First-principles data

PBEsol predicts that polar orthorhombic (Pca21) HfO2 with Sc on 6.25% of the cation sites and compensating vacancies on 1.56% of the O sites ((001) film at +2% biaxial strain, one quasi-random Hf30Sc2O63 cell, single domain, axis 1 the long one and 3 along the polarization as counted from fluorite) (remark: not checked against measurements) has an e33 piezoelectric coefficient of -1.84 C/m², an e31 piezoelectric coefficient of -2.62 C/m², an e32 piezoelectric coefficient of -1.64 C/m², an e15 piezoelectric coefficient of -0.52 C/m² and an e24 piezoelectric coefficient of 0.46 C/m².
r2SCAN+rVV10 predicts that the etch step (*O)SiF3 + H(g) → *OH + SiF3(g) (H• breaking the last Si-O back bond, from the O side; once the site has reacted with 2 HF) on (101)-oriented SiO₂ in the alpha-cristobalite phase with 4.9 surface F atoms per nm² (1.63 nm² surface cell) has a slab HOMO energy vs. vacuum after reaction, with any gas-phase product removed of -9.03 eV, a lowest unoccupied energy level of the slab relative to vacuum after the reaction step and removal of any gaseous product of -2.18 eV and a Δμ⊥ per cell (outward positive, post-step minus pre-step surface, any gas product gone) of 0.07 e Å.
LAK on r2SCAN geometries predicts that an O atom (bonded to 2 Ga and 1 Zn; to 1 In, 2 Ga and 1 Zn without the defect; 2.36 Å from the defect) at an O vacancy holding two H (charge 0; as two H on metals; the missing O was bonded to 2 In, 1 Ga and 1 Zn; nearest metals In at 1.6 Å, Ga at 1.8 Å, Zn at 2.7 Å, In at 3.3 Å and Ga at 3.8 Å) in amorphous In-Ga-Zn oxide (In:Ga:Zn = 1:3:2) (remark: such values missed their lab check; a learned potential made the glass; the structure isn't a minimum in HSE06; includes a lasting rearrangement of the glass) has a ¹⁷O quadrupole coupling constant (C_Q) of 4.29 MHz.
rev-vdW-DF2 predicts that the reaction CH3OH* → CH3* + OH* on Ni/Si-terminated NiSi(010) (axes b < a < c) (remark: not checked against measurements) has a reaction energy at infinite separation of the adsorbed species of -1.74 eV.
HSE06 on r2SCAN+rVV10 geometries gives orthorhombic antipolar Hf₀.₅Zr₀.₅O₂ (space group No. 61, Pbca) containing dysprosium on 12.5% of its cation sites and charge-balancing oxygen vacancies on 3.12% of its O sites (fully relaxed Hf₁₄Zr₁₄Dy₄O₆₂ supercell, one special quasi-random structure) (remark: not checked against measurements; 4f levels left out) an E_HOMO − E_HOMO(polar Pca2_1 phase), anion-aligned of -0.07 eV and a conduction band minimum relative to that of the polar Pca21 phase (aligned at the anions) of -0.06 eV.
DD-RSH-CAM gives C on Zr's site in ZrO2 (space group Pca21) a nearest-neighbour distance dNN of C (neighbour: O), charge +4 of 1.22 Å, a distance of the C atom from the lattice site, charge +4 of 1.17 Å, a nearest-neighbour distance dNN of C (neighbour: O), charge +3 of 1.26 Å, a distance of the C atom from the lattice site, charge +3 of 1.32 Å, a nearest-neighbour distance dNN of C (neighbour: O), charge +2 of 1.26 Å and a distance of the C atom from the lattice site, charge +2 of 1.34 Å.
transition-state theory on rev-vdW-DF2//r2SCAN+rVV10 predicts that bis(2,4-dimethylpentadienyl)ruthenium adsorbed on pristine C54-TiSi₂(001) (10 Pa gas pressure, 1.57 nm² cell) (remark: not checked against measurements; crowded by its periodic images; includes a rearrangement of the surface; the adsorbed molecule has a nearly broken bond; the slab has a lower form) has a log₁₀ of the equilibrium fractional surface coverage of the undissociated molecule at 250 °C, reactions excluded of 0.0.
r2SCAN gives cleavage on the (100) plane of Au (space group Fm-3m) (cut between atomic planes 2.06 Å apart) an unrelaxed E_sep (opening δ = 1.05 Å) of 1.237 J m-2, an unrelaxed E_sep (opening δ = 1.4 Å) of 1.551 J m-2, an unrelaxed E_sep (opening δ = 1.9 Å) of 1.827 J m-2, an unrelaxed E_sep (opening δ = 2.6 Å) of 2.008 J m-2, an unrelaxed E_sep (opening δ = 3.6 Å) of 2.090 J m-2 and an ideal work of separation (rigid, fully separated) of 2.110 J m-2.
PBE0-D3(BJ)/SMD//B3LYP-D4 predicts that the aqueous cleavage of the Si-O bond of Si(OH)2F-OSiH3 (a cluster model of SiO2) by water (helped by NH4⁺) (with 3 extra explicit water molecules and 1 M etchant, via an associative route) (remark: this method missed its lab check) has a ΔG‡ at 25 °C (maximum rise in G from the reactants or any prior minimum) of 60.0 kJ mol⁻¹ and a per-bond log10 TST rate (rate in s⁻¹) for 1 M etchant at T = 25 °C of 2.3.
RPBE//rev-vdW-DF2 gives the elementary step Al(N(CH₃)₂)3I* → Al(N(CH₃)₂)2I* + N(CH₃)₂* over the Al-terminated (110) surface of Al₃Ti a forward barrier Ea,fwd, referenced to the adsorbed reactant of 0.42 eV.
rev-vdW-DF2 predicts that Nb/1H-TaS₂ monolayer with one upper-face S monovacancy (one Nb atom, no substrate) (landing site when arriving from above) (remark: the same calculation in r2SCAN+rVV10 missed its lab check) has a h above the central plane of the sheet of 2.04 Å.
ωB97M(2)//PBE0-D3(BJ) predicts that the gas-phase reaction Al(N(CH3)2)2(MeCp) → Al(cyclo[C(CH2)CHCHCHCH])(N(CH3)2) + HN(CH3)2 (remark: the same calculation in ωB97M-V missed its lab check on main-group barriers; the saddle lies below the separated products) has a ΔH‡_298 (single step) of 143.3 kJ mol⁻¹.
LAK + defect scattering theory predicts that interstitial Si in Pd2Si (space group P-62m) (remark: not checked against measurements; the crystal distorts easily, so it may depend on the cell; a host atom left its site as it relaxed; may depend on the cell's size; may not be converged with the cell's size) has an average residual resistivity per at.% over crystal directions, dilute limit of 33.2 μΩ cm per at.%.
DD-PBE0 gives oxygen vacancy in 5:1:6 amorphous In-Ga-Zn oxide (In:Ga:Zn cation ratio) (mean over samples, EF = E_CBM, vs. ½O₂) (remark: a learned potential made the glass; not checked against measurements) a sum of the lowest formation energy and the long-range migration barrier, charge +2 of 3.62 eV.
r2SCAN+rVV10 predicts that Hf(NEt2)4 adsorbed on bare Ru(0001) (non-dissociative adsorption, θ = 0.63 nm⁻²) has an E_def,surf of 0.66 eV, an E_def(adsorbate) of 2.55 eV, a ΔE_int of the deformed adsorbate and slab of -6.52 eV and a nonlocal vdW term of the adsorption energy of -2.05 eV.
ωB97X-D3(BJ) predicts that gaseous LaCl3(SMe2)⁻ (doublet, anion of: trichloro(dimethyl sulfide)lanthanum) has a θ_max(Cl–La–S) of 164 degrees.
LAK on r2SCAN geometries predicts that an O atom (neighbours Ga at 1.88 Å (which has 4 O), Ga at 1.92 Å (3 O), Ga at 1.92 Å (5 O); 2.74 Å from the defect) at an O vacancy (charge +1; the missing O was bonded to 2 Ga and 1 Zn; nearest metals Ga at 1.6 Å, Zn at 2.0 Å, Ga at 2.5 Å, Ga at 2.8 Å and Ga at 3.2 Å) in a-GaZnO (Ga:Zn = 5:1) (remark: a learned potential made the glass; this form is never the stable one in HSE06) has an atomic s spin population ρs in the PAW sphere of 0.008 electrons and a p spin population ρp inside the atom's PAW sphere of 0.055 electrons.
r2SCAN gives an In atom (with a share of the trapped electrons; neighbours O at 2.16, 2.19, 2.19, 2.25 and 2.55 Å; nearest metal Zn at 2.63 Å; 2.0 Å from the defect) at an O vacancy (charge 0; the missing O was bonded to 1 In, 1 Ga and 2 Zn; nearest metals Zn at 1.8 Å, Ga at 1.9 Å, In at 2.0 Å, Zn at 2.5 Å and Zn at 3.7 Å) in amorphous InGaZnO₄ quenched at 270 K/ps (remark: not checked against measurements; a learned potential made the glass; with the core hole its sign may differ) an initial-state In 1s core-level binding energy shift relative to the In average in the defect-free film of 0.34 eV and a change in the atom's initial-state In 1s binding energy on introducing the defect of 0.20 eV.
a collision-limit estimate on PBE0-D3(BJ) predicts that the gas-phase reaction PF4 → PF3 + F (remark: not checked against measurements) has a log10(k∞,max/s⁻¹) at 200 °C of -9.9, a log10(k∞,max/s⁻¹) at 300 °C of -5.3 and a log10(k∞,max/s⁻¹) at 400 °C of -2.1.
r2SCAN gives Cl at the Σ7 (321)[-111] symmetric tilt grain boundary in fcc Rh (substituting for Rh 1.8 Å from the boundary plane, one solute atom per 0.81 nm²) (remark: this method missed its lab check) a segregation energy from substitutional solution in bulk rhodium (negative when the solute is bound) of -0.92 eV.
ωB97M-V//ωB97X-D3(BJ) predicts that the gas-phase dissociative ionization e⁻ + InMe2(NMe2) → InMe2 + NMe2⁺ + 2 e⁻ (remark: not checked against measurements; a ground state's spin is unsure; the ion is taken intact, though it has a lower isomer) has a thermochemical threshold at 0 K of 11.51 eV.
r2SCAN with half a core hole gives an O atom (neighbours Ga at 1.95 Å (which has 4 O), In at 2.10 Å (6 O), In at 2.12 Å (6 O); 3.27 Å from the defect) at an O vacancy (charge 0; the missing O was bonded to 1 Ga and 2 Zn; nearest metals Ga at 1.6 Å, Zn at 1.7 Å, Zn at 1.7 Å, Zn at 3.0 Å and Zn at 3.2 Å) in In-Ga-Zn oxide (amorphous, 5:1:3 metal atomic ratio) (remark: such values missed their lab check; a learned potential made the glass) a defect-induced shift of the same atom's O K-edge onset of -0.28 eV and an O K-edge XAS centroid shift vs. the same atom in the defect-free structure of 0.07 eV.
scalar-relativistic r2SCAN predicts that an isolated pair of neutral Ti and Br atoms (lowest electronic state found, relative to the separate atoms) (remark: not checked against measurements) has an E_int at R = 0.6 Å of 744.9 eV, an E_int at R = 0.7 Å of 458.1 eV and an E_int at R = 0.8 Å of 292.4 eV.
HSE06 on r2SCAN+rVV10 geometries gives wurtzite GaN with Y on 4.17% of the cation sites (stress-free, one quasi-random Ga46Y2N48 cell, lowest unconstrained path found for polarization reversal in 48 formula units) a calculated band gap (at the transition state) of 3.0 eV.
r2SCAN+rVV10//rev-vdW-DF2 gives the reaction Ru(chd)* → Ru* + chd* on Al-terminated RuAl(100) (chd: 1,3-cyclohexadiene) (remark: this method puts whole depositions too far uphill) a reaction energy at infinite separation of the adsorbed species of 1.27 eV.
ωB97M-V/C-PCM//B3LYP-D4 predicts that H₃O⁺-assisted hydrolysis of Si(CH₃)₂(NH₂)–NHSiH₃ (a cluster mimicking SiCN) at the Si–N bond in water (with 3 extra explicit water molecules and 1 M etchant, via an associative route) (remark: this method missed its lab check; the change with temperature is unreliable; ωB97M-V's Si-N barriers are far below those from measured etch rates) has a per-bond log10 TST rate (rate in s⁻¹) for 1 M etchant at T = 80 °C of 4.4 and a per-bond log10 TST rate (rate in s⁻¹) for 1 M etchant at T = 160 °C of 5.5.
transition-state theory on optB88-vdW//r2SCAN+rVV10 gives the reaction HfCp2Cl2 → Hf(C5H5)2Cl* + Cl* (HfCp2Cl2 = dichlorobis(cyclopentadienyl)hafnium) at a full inhibitor layer of acetic acid (bound by AcOH → C2H3O2* + ½ H2; 7.4 per nm²), less one molecule per cell, on bare W(110) (1.48 nm² cell, gas at 10 Pa) (remark: not checked against measurements; a product has no bond to the surface, and might desorb; from a constrained structure, not a true saddle; the inhibitors move aside, over an unknown barrier; with estimated vibrations) a log10 kr (reverse reaction, kr in s⁻¹) at 250 °C of 3.3.
HSE06 gives N on Al's site in wurtzite AlN (space group P63mc) (charge +3, spin 1/2, about Cs symmetry, nucleus: Al with 4 N at 1.88 to 1.91 Å, 3.37 Å from the atom with the most spin) a ²⁷Al quadrupolar coupling constant of 2.26 MHz, an EFG asymmetry parameter η of 0.23 and a spin-up minus spin-down electron count in the atom's Voronoi cell of -0.001 electrons.
RPBE//r2SCAN+rVV10 gives the reaction 1/2 H2(g) → H(surface) on initially bare InP(110), after adsorbing 4.1 H per nm² (1.47 nm² cell) (remark: r2SCAN+rVV10 missed its lab check on metals) a mean ΔE_rxn from zero up to this coverage of -0.06 eV and a mean energy change of the reaction on going from 2.7 nm⁻² to this coverage of -0.11 eV.
r2SCAN ΔSCF gives an In atom (neighbours O at 2.07, 2.09, 2.18 and 2.31 Å; H at 1.91 Å; nearest metal In at 3.33 Å; 1.91 Å from the defect) at interstitial H (charge -1; as H on metal; nearest metals In at 1.9 Å, In at 2.0 Å, Ga at 2.8 Å, In at 3.0 Å and In at 3.1 Å) in amorphous In-Ga-Zn oxide (In:Ga:Zn = 4:1:1) (remark: not checked against measurements; a learned potential made the glass; usually not the lowest form at this charge; without the cell's charged background, about 0.2 eV higher per unit of positive charge) a ΔEB(In 3d) with respect to the pristine-film In average of -0.23 eV.
r2SCAN predicts that o-ZrO₂ (Pca21) with 6.25 cation % Sr filled layer by layer into adjacent cation planes stacked along [001] and compensating vacancies at 3.12% of the O positions (shift-across path via Pbcm (O crosses the cation planes), homogeneous reversal, Zr₃₀Sr₂O₆₂ cell, zero stress) (remark: the same calculation in r2SCAN+rVV10 missed its lab check; real films switch at far lower fields) has an intrinsic Ec from the steepest slope of the path (forward) of 16.0 MV/cm and an Ec,int from the path's maximum slope, backward direction of 16.1 MV/cm.
HSE06 gives a-In-Ga-Zn-O (In:Ga:Zn = 2:1:2) containing an H_i defect (161-atom cell, configuration 4) (remark: a learned potential made the glass; the activation energy is too high, to judge by measurements; corrected for the glass's own relaxation) a long-range migration barrier from the lowest-energy site, charge state +1 of 1.31 eV.